compound  case  theory  remark  result
breakdown of Mo(PF2)2(PF3)2 already adsorbed on molybdenum (110) into Mo(PF2)2(PF3)* and PF3*  -  r²SCAN+rVV10//rev-vdW-DF2  this method puts whole depositions too far uphill; a ligand is bound by another atom than usual  reaction energy (each species adsorbed separately) -0.53 eV
the reaction CH3NC(CH3)NC* → CH2NC(CH3)NC* + H* on Ru(10-15)  -  optB88-vdW//rev-vdW-DF2  not checked against measurements  reaction energy (each species adsorbed separately) -0.33 eV
α-cristobalite SiO2(101) surface with a single-silanol density of 4.9 nm⁻²  reaction O-H* + Mo(NMe2)4 → O-Mo(NMe2)3* + HNMe2 (first ligand exchange), in-plane supercell area 1.63 nm²  r²SCAN+rVV10  not checked against measurements; a structure isn't fully relaxed  reaction energy (from the separated reactants to the separated products) -0.59 eV
breakdown of Rh(PF3)3 already adsorbed on rhodium (111) into Rh(PF3)2* and PF3*  -  optB88-vdW//rev-vdW-DF2  this method puts whole depositions too far uphill; a bond is so stretched that an adsorbate may be little more than its pieces  reaction energy (each species adsorbed separately) -0.18 eV